First-principles data

PBEsol gives 60 nm P-doped Si layer (1×10²¹ cm⁻³) on a substrate doped with In (1×10¹⁸ cm⁻³) after annealing at 1250 °C for 0.001 s with the interstitial concentration scaled by a factor of 3 a R_s of 76.6 Ω/sq and an active dopant conc. (surface) of 42.6 10¹⁹ cm⁻³. PBEsol gives Si:P (20 nm, 1×10²¹ cm⁻³) on Si:B (1×10¹⁸ cm⁻³) annealed 0.002 s at 1250 °C a R_s of 210 Ω/sq and an active dopant conc. (surface) of 42.6 10¹⁹ cm⁻³.